According to ωB97M-V with measured sublimation enthalpies, the reaction Ni(iPr-amd)2(g) → Ni(s) + 2 CH3CH(CH3)NC(CH3)NC(CH3)CH3(g) + H2(g) (iPr-amd: N,N'-diisopropylacetamidinate) (remark: this method missed its lab check) has an enthalpy change of the reaction at 298 K of 0.58 eV.

According to CCSD(T) with measured sublimation enthalpies, the reaction 3 AlH3(N(CH3)3)(g) + 2 MoOF4(g) → Mo(s) + MoO2F2(g) + 3 AlHF2(g) + 3 N(CH3)3(g) + 3 H2(g) has an enthalpy change of the reaction at 298 K of -6.78 eV.

According to ωB97M-V with measured sublimation enthalpies and rev-vdW-DF2's formation energy of the solid, the reaction 3 Mo(C6H6)2(g) + 1/3 Si3H8(g) → Mo3Si(s) + 6 C6H6(g) + 4/3 H2(g) (remark: this method missed its lab check) has an enthalpy change of the reaction at 298 K of -7.99 eV.

At the CCSD(T) with measured sublimation enthalpies level, the reaction Rh(hfac)(CO)2(g) + 9/2 HCHO(g) → Rh(s) + 3/2 C2H2(g) + 17/2 CO(g) + 1/2 H2(g) + 6 HF(g) (hfac: hexafluoroacetylacetonate) shows an enthalpy change of the reaction at 298 K of 1.15 eV.

At the ωB97M-V with measured sublimation enthalpies and rev-vdW-DF2's formation energy of the solid level, the net deposition reaction TiF$_4$ (g) + 4 SiH$_2$I$_2$ (g) -> TiSi$_2$ (s) + 2 SiF$_2$ (g) + 4 H$_2$ (g) + 4 I2 (g) (remark: this method missed its lab check) shows an enthalpy change of the reaction at 298 K of 6.34 eV.

At the ωB97M(2) with measured sublimation enthalpies and rev-vdW-DF2's formation energy of the solid level, the reaction of gaseous Mo(CO)₆ with 2/3 Si₃H₈(g) to give solid MoSi₂, 6 CO(g) and 8/3 H₂(g) (remark: the same calculation in ωB97M-V missed its lab check) shows an enthalpy change of the reaction at 298 K of 1.03 eV.

At the ωB97M(2) with measured sublimation enthalpies level, the reaction Ir(MeCp)(cod)(g) + 127/8 O2(g) → Ir(s) + 14 CO2(g) + 23/4 H2(g) + 15/4 H2O(g) (cod: 1,5-cyclooctadiene) (remark: the same calculation in ωB97M-V missed its lab check) shows an enthalpy change of the reaction at 298 K of -66.29 eV.

According to ωB97M(2) with measured sublimation enthalpies and rev-vdW-DF2's formation energy of the solid, the reaction 1/2 [NiCl2]2(g) + 3 SiH3N(CH3)2(g) → NiSi2(s) + 3 CH3NCH2(g) + SiCl2(g) + 6 H2(g) (remark: the same calculation in ωB97M-V missed its lab check) has an enthalpy change of the reaction at 298 K of 2.43 eV.

At the CCSD(T) with measured sublimation enthalpies level, the reaction Ru(dmpd)2(g) + 14 HCOOH(g) → Ru(s) + 28 CO(g) + 25 H2(g) (dmpd: 2,4-dimethylpentadienyl) shows an enthalpy change of the reaction at 298 K of 20.73 eV.

At the CCSD(T) with measured sublimation enthalpies and rev-vdW-DF2's formation energy of the solid level, the reaction 5 MoO2Br2(g) + 8 SiCl4(g) + 21 H2(g) → Mo5Si3(s) + 5 SiBr2Cl2(g) + 22 HCl(g) + 10 H2O(g) shows an enthalpy change of the reaction at 298 K of 3.48 eV.

At the ωB97M(2) with measured sublimation enthalpies and rev-vdW-DF2's formation energy of the solid level, the reaction TaCp(CO)4(g) + 2 SiH4(g) → TaSi2(s) + 5/3 CH3CHCH2(g) + 4 CO(g) + 3/2 H2(g) (remark: the same calculation in ωB97M-V missed its lab check) shows an enthalpy change of the reaction at 298 K of 0.10 eV.

According to ωB97M(2) with measured sublimation enthalpies and rev-vdW-DF2's formation energy of the solid, the reaction Co(acac)2(g) + 2 SiH2Cl2(g) → CoSi2(s) + 3 C2H2(g) + 4 CO(g) + 4 H2(g) + 4 HCl(g) (acac: acetylacetonate) (remark: the same calculation in ωB97M-V missed its lab check) has an enthalpy change of the reaction at 298 K of 12.11 eV.

At the ωB97M(2) with measured sublimation enthalpies and rev-vdW-DF2's formation energy of the solid level, the reaction 3 Al(CH3)3(g) + NiCl2(g) → NiAl(s) + 2 Al(CH3)2Cl(g) + 5 CH3(g) (remark: the same calculation in ωB97M-V missed its lab check) shows an enthalpy change of the reaction at 298 K of 4.01 eV.

According to ωB97M-V with measured sublimation enthalpies and rev-vdW-DF2's formation energy of the solid, the reaction Ti(CH3)2Cp2(g) + 3 Al(C2H5)3(g) → Al3Ti(s) + 12/5 CpH(g) + 9 C2H4(g) + 53/10 H2(g) (remark: this method missed its lab check) has an enthalpy change of the reaction at 298 K of 8.37 eV.

According to ωB97M-V with measured sublimation enthalpies and rev-vdW-DF2's formation energy of the solid, the reaction Ti(N(CH3)2)2Cl2(g) + 4 Al(CH3)2Cl(g) + 3/2 H2(g) → TiAl(s) + 3 Al(CH3)Cl2(g) + 2 CH3NCH2(g) + 5 CH4(g) (remark: this method missed its lab check) has an enthalpy change of the reaction at 298 K of -0.50 eV.

At the ωB97M-V with measured sublimation enthalpies and rev-vdW-DF2's formation energy of the solid level, the reaction Ru(tmm)(CO)3(g) + SiH3CH3(g) → RuSi(s) + 5/3 CH3CCH(g) + 3 CO(g) + 8/3 H2(g) (tmm: trimethylenemethane) (remark: this method missed its lab check) shows an enthalpy change of the reaction at 298 K of 2.65 eV.

According to ωB97M-V with measured sublimation enthalpies and rev-vdW-DF2's formation energy of the solid, the reaction 2 Co(acac)2(g) + 1/2 Si2Cl6(g) + 31/2 H2(g) → Co2Si(s) + 10 C2H4(g) + 3 HCl(g) + 8 H2O(g) (acac: acetylacetonate) (remark: this method missed its lab check) has an enthalpy change of the reaction at 298 K of 1.83 eV.